Calculated properties

According to r²SCAN, Mg1 Se2 Zn1 (space group #156) has a lowest optical phonon at the zone centre (negative if imaginary) of 55.86 cm⁻¹.
At the BLYP level, lead metastannate (space group #221) (on the lattice of PbTiO3) shows a lowest optical phonon at the zone centre (negative if imaginary) of -77.00 cm⁻¹.
At the MACE-MPA-0 (machine-learned potential) level, C1 N2 Ta1 W2 (space group #156) shows a lowest optical phonon at the zone centre (negative if imaginary) of 78.80 cm⁻¹.
At the SevenNet-l3i5 (machine-learned potential) level, In2 O2 Te1 (space group #139) shows a lowest optical phonon at the zone centre (negative if imaginary) of -58.69 cm⁻¹.
According to PET-OMAD-S (machine-learned potential), Cd1 Hg1 S1 Te1 (space group #156) (-0.75% uniaxial strain along [11-20]) has a lowest optical phonon at the zone centre (negative if imaginary) of 19.86 cm⁻¹.
At the PET-OMat-S (machine-learned potential) level, Ni1 Rh1 Ru2 (space group #156) shows a lowest optical phonon at the zone centre (negative if imaginary) of 114.6 cm⁻¹.
According to PET-OMAD-S+D3(BJ) (machine-learned potential), Hf1 Se4 Zr1 (space group #164) (+2% biaxial strain in the (0001) plane) has a lowest optical phonon at the zone centre (negative if imaginary) of 34.04 cm⁻¹.
According to SevenNet-0 (machine-learned potential), Al1 In1 O3 (space group #161) has a lowest optical phonon at the zone centre (negative if imaginary) of 138.2 cm⁻¹.
According to MACE-MPA-0+D3(BJ) (machine-learned potential), Al2 N1 P1 (space group #187) (remark: doubtful: it relaxed to a cell whose proportions differ from the given one's by over 8%) has a lowest optical phonon at the zone centre (negative if imaginary) of -269.6 cm⁻¹.
At the PET-OMAD-S (machine-learned potential) level, InGa3Al2P6 (space group P3m1) shows a lowest optical phonon at the zone centre (negative if imaginary) of 40.76 cm⁻¹.
According to optB88-vdW, cubic Laves phase ZrZn₂ (at 5 GPa) has a lowest optical phonon at the zone centre (negative if imaginary) of 100.1 cm⁻¹.
According to MACE-MPA-0+D3(BJ) (machine-learned potential), Al4 As1 P1 Sb2 (space group #8) has a lowest optical phonon at the zone centre (negative if imaginary) of 64.88 cm⁻¹.
According to r²SCAN, alpha-B (space group R-3m) has a lowest optical phonon at the zone centre (negative if imaginary) of 487.1 cm⁻¹.
According to GGA-PBEsol, Al3 As1 Sb2 (space group #156) (-1% biaxial strain in the (10-10) plane) has a lowest optical phonon at the zone centre (negative if imaginary) of 42.40 cm⁻¹.
According to SevenNet-0 (machine-learned potential), Ge1 Si9 (space group #160) has a lowest optical phonon at the zone centre (negative if imaginary) of 73.01 cm⁻¹.
At the GGA-PBE level, L12 PtNi3 (space group Pm-3m) shows a lowest optical phonon at the zone centre (negative if imaginary) of 149.6 cm⁻¹.
According to PET-OMat-S (machine-learned potential), CoAl3 (space group P4/mmm) (+0.8% biaxial strain in the (001) plane) has a lowest optical phonon at the zone centre (negative if imaginary) of 60.93 cm⁻¹.
According to GGA-PBE, Mo2 N3 Ti1 (space group #187) has a lowest optical phonon at the zone centre (negative if imaginary) of 97.13 cm⁻¹.
At the PET-MAD-S 1.6 (machine-learned potential) level, Cu1 Ga1 Se1 Te1 (space group #24) shows a lowest optical phonon at the zone centre (negative if imaginary) of 56.51 cm⁻¹.
According to r²SCAN, Cu3 Sn1 (space group #194) (-1.5% uniaxial strain along [1-100]) has a lowest optical phonon at the zone centre (negative if imaginary) of 86.54 cm⁻¹.
At the SevenNet-0 (machine-learned potential) level, Mg3 Se4 Zn1 (space group #65) shows a lowest optical phonon at the zone centre (negative if imaginary) of 57.76 cm⁻¹.
According to vdW-DF2, K2ClBr (space group R-3m) (-3% biaxial strain in the (0001) plane) has a lowest optical phonon at the zone centre (negative if imaginary) of 92.14 cm⁻¹.
According to EAM (force field), Ag1 Al2 Cu1 (space group #10) (+2.4% biaxial strain in the (001) plane, other dimensions held) (remark: doubtful: it relaxed to a cell whose proportions differ from the given one's by over 8%) has a lowest optical phonon at the zone centre (negative if imaginary) of 76.23 cm⁻¹.
At the MACE-MPA-0 (machine-learned potential) level, BaCaRu2O6 (space group P4/mmm) shows a lowest optical phonon at the zone centre (negative if imaginary) of -98.84 cm⁻¹.
At the GGA-PBEsol level, L12 TiPd₃ shows a lowest optical phonon at the zone centre (negative if imaginary) of 143.9 cm⁻¹.
At the PET-OMat-S (machine-learned potential) level, Sc2GaN3 (space group Immm) shows a lowest optical phonon at the zone centre (negative if imaginary) of 56.68 cm⁻¹.
At the PET-MAD-S 1.6 (machine-learned potential) level, Al1 Sn1 (space group #194) (on the lattice of GaSn) shows a lowest optical phonon at the zone centre (negative if imaginary) of 87.14 cm⁻¹.
At the Stillinger-Weber (force field) level, HgCd3S2Se2 (space group P3m1) (+3% biaxial strain in the (0001) plane, other dimensions held) shows a lowest optical phonon at the zone centre (negative if imaginary) of 45.60 cm⁻¹.
According to SevenNet-0 (machine-learned potential), N2 V1 W1 (space group #164) has a lowest optical phonon at the zone centre (negative if imaginary) of 25.00 cm⁻¹.
According to SevenNet-0 (machine-learned potential), B2 AuZn (space group Pm-3m) (-1.2% biaxial strain in the (001) plane) has a lowest optical phonon at the zone centre (negative if imaginary) of 100.2 cm⁻¹.
At the PBE+D3(BJ) level, Al8Te2Se3S3 (space group P3m1) shows a lowest optical phonon at the zone centre (negative if imaginary) of 15.65 cm⁻¹.
According to GGA-PBE, Cd1 S1 Se1 Zn1 (space group #156) (-1% biaxial strain in the (0001) plane) has a lowest optical phonon at the zone centre (negative if imaginary) of 46.14 cm⁻¹.